Simulation summary

Experiment gives unstrained WO3 (P21/c) a smallest direct gap of 3.5 eV (direct optical gap, photoelectrochemical). When WO3 (space group Cmcm, no. 63) (ε_biax = +1.6% in the (010) plane) is calculated with mBJ, the calculated minimum vertical band gap is 2.178 eV. When TiGeSiO6 (space group P2, no. 3) (-1.2% strain applied along the [001] axis) is calculated with PBE0, the calculated minimum vertical band gap is 6.848 eV. We ran LDA on InGaAl2O6 (space group R3, no. 146) and found that its bulk elastic modulus is 219 GPa. When MgZnO2 (space group Cm, no. 8) (ε_biax = -0.75% in the (001) plane) is calculated with PBEsol, the maximum distance from O to its first-shell neighbors is 1.991 Å and the strain perpendicular to the (001) plane is 0.818 %.